Simulation summary

| formula | case | functional | remark | result |
|---|---|---|---|---|
| amorphous multicomponent oxide with In, Ga and Zn cations in a mole ratio of 2:3:1 | O atom (neighbours Zn at 2.01 Å (which has 3 O), In at 2.12 Å (5 O), In at 2.15 Å (6 O), In at 2.30 Å (6 O); 2.71 Å from the defect) at an O vacancy (charge 0; the missing O was bonded to 2 In, 1 Ga and 1 Zn; nearest metals Zn at 1.6 Å, Ga at 1.7 Å, In at 2.4 Å, In at 2.6 Å and In at 3.5 Å), broadening = 1 eV, energy calibrated to expt. ZnO peak | LAK with a full core hole on r²SCAN geometries | such values missed their lab check; a learned potential made the glass | photon energy at which the O K-edge absorption cross section first reaches 0.25 Mb 531.57 eV; E_centroid (O K-edge XAS, 528–548 eV) 538.23 eV; 1st peak energy in O K-XANES (of 2 peaks) 533.5 eV; position of the 2nd of 2 oxygen K-edge absorption peaks 539.0 eV |
| amorphous Ga-Zn-O with Ga:Zn = 5:1 | O atom (neighbours Ga at 1.83 Å (which has 4 O), Ga at 1.91 Å (5 O), Zn at 2.03 Å (5 O)), quenched structure 6, no defects, broadening of 1 eV, energy axis shifted so the ZnO peak matches experiment | r²SCAN with half a core hole | such values missed their lab check; a learned potential made the glass | photon energy at which the O K-edge absorption cross section first reaches 0.25 Mb 532.21 eV; E_centroid (O K-edge XAS, 528–548 eV) 538.97 eV; 1st peak energy in O K-XANES (of 4 peaks) 534.6 eV; position of the 2nd of 4 oxygen K-edge absorption peaks 537.5 eV; energy of the 3rd of 4 peaks in the O K-edge XAS spectrum 540.9 eV; photon energy of the 4th of 4 absorption maxima at the oxygen K edge 544.8 eV |
| amorphous InGaZnO4 of low density (4.75 g/cm³) | O atom (neighbours Zn at 1.91 Å (which has 3 O), In at 2.10 Å (5 O), In at 2.10 Å (4 O); 2.87 Å from the defect) at an O vacancy (charge 0; the missing O was bonded to 2 In, 1 Ga and 1 Zn; nearest metals Zn at 1.8 Å, Ga at 1.9 Å, In at 2.6 Å, In at 2.6 Å and Ga at 3.3 Å), 1 eV broadening, energy scale calibrated to ZnO's measured peak | r²SCAN with half a core hole | such values missed their lab check; a learned potential made the glass | photon energy at which the O K-edge absorption cross section first reaches 0.25 Mb 531.13 eV; E_centroid (O K-edge XAS, 528–548 eV) 538.43 eV; 1st peak energy in O K-XANES (of 4 peaks) 532.9 eV; position of the 2nd of 4 oxygen K-edge absorption peaks 536.4 eV; energy of the 3rd of 4 peaks in the O K-edge XAS spectrum 539.3 eV; photon energy of the 4th of 4 absorption maxima at the oxygen K edge 544.5 eV |
| amorphous Ga-Zn-O with Ga:Zn = 2:1 | O atom (neighbours Ga at 1.84 Å (which has 4 O), Ga at 1.87 Å (4 O), Ga at 2.05 Å (5 O), Zn at 2.37 Å (6 O)), quenched structure 3, no defects, broadening of 1 eV, energy axis shifted so the ZnO peak matches experiment | LAK with a full core hole on r²SCAN geometries | such values missed their lab check; a learned potential made the glass | photon energy at which the O K-edge absorption cross section first reaches 0.25 Mb 532.93 eV; E_centroid (O K-edge XAS, 528–548 eV) 538.68 eV; 1st peak energy in O K-XANES (of 2 peaks) 534.9 eV; position of the 2nd of 2 oxygen K-edge absorption peaks 539.8 eV |
| amorphous In-Ga oxide (In:Ga = 3:1) | O atom (neighbours Ga at 2.02 Å (which has 5 O), In at 2.19 Å (5 O), In at 2.30 Å (6 O), In at 2.37 Å (6 O)), defect-free, quenched sample 6, 1 eV broadening, energy scale calibrated to ZnO's measured peak | r²SCAN with half a core hole | such values missed their lab check; a learned potential made the glass | photon energy at which the O K-edge absorption cross section first reaches 0.25 Mb 531.36 eV; E_centroid (O K-edge XAS, 528–548 eV) 538.40 eV; 1st peak energy in O K-XANES (of 4 peaks) 533.2 eV; position of the 2nd of 4 oxygen K-edge absorption peaks 536.5 eV; energy of the 3rd of 4 peaks in the O K-edge XAS spectrum 541.7 eV; photon energy of the 4th of 4 absorption maxima at the oxygen K edge 545.2 eV |
| amorphous In-Ga-O with In:Ga = 1:5 | O atom (neighbours Ga at 1.79 Å (which has 4 O), In at 2.00 Å (4 O); 2.5 Å from the defect) at an O vacancy (charge +2; the missing O was bonded to 4 Ga; nearest metals Ga at 2.2 Å, Ga at 2.3 Å, Ga at 3.1 Å, Ga at 3.1 Å and Ga at 3.1 Å), broadening = 1 eV, energy calibrated to expt. ZnO peak | r²SCAN with half a core hole | such values missed their lab check; a learned potential made the glass; includes a lasting rearrangement of the glass | photon energy at which the O K-edge absorption cross section first reaches 0.25 Mb 530.08 eV; E_centroid (O K-edge XAS, 528–548 eV) 538.23 eV; 1st peak energy in O K-XANES (of 5 peaks) 531.3 eV; position of the 2nd of 5 oxygen K-edge absorption peaks 533.0 eV; energy of the 3rd of 5 peaks in the O K-edge XAS spectrum 535.6 eV; photon energy of the 4th of 5 absorption maxima at the oxygen K edge 539.0 eV |
| amorphous multicomponent oxide with In, Ga and Zn cations in a mole ratio of 3:2:1 | O atom (neighbours Ga at 2.01 Å (which has 5 O), In at 2.12 Å (5 O), In at 2.12 Å (5 O), Zn at 2.15 Å (5 O)), quenched structure 1, no defects, broadening of 1 eV, energy axis shifted so the ZnO peak matches experiment | LAK with a full core hole on r²SCAN geometries | such values missed their lab check; a learned potential made the glass | photon energy at which the O K-edge absorption cross section first reaches 0.25 Mb 531.81 eV; E_centroid (O K-edge XAS, 528–548 eV) 538.50 eV; 1st peak energy in O K-XANES (of 3 peaks) 533.8 eV; position of the 2nd of 3 oxygen K-edge absorption peaks 537.4 eV; energy of the 3rd of 3 peaks in the O K-edge XAS spectrum 539.8 eV |
| amorphous multicomponent oxide with In, Ga and Zn cations in a mole ratio of 1:4:1 | O atom (of a hydroxyl; neighbours Zn at 2.01 Å (which has 4 O), In at 2.27 Å (5 O), In at 2.62 Å (7 O); H at 0.970 Å; 0.97 Å from the defect) at interstitial H (charge +1; as a hydroxyl; nearest metals Zn at 2.4 Å, In at 2.7 Å, In at 2.8 Å, Zn at 2.9 Å and Ga at 3.2 Å), broadening = 1 eV, energy calibrated to expt. ZnO peak | r²SCAN with a full core hole | such values missed their lab check; a learned potential made the glass | photon energy at which the O K-edge absorption cross section first reaches 0.25 Mb 533.32 eV; E_centroid (O K-edge XAS, 528–548 eV) 538.91 eV; 1st peak energy in O K-XANES (of 2 peaks) 535.5 eV; position of the 2nd of 2 oxygen K-edge absorption peaks 538.7 eV |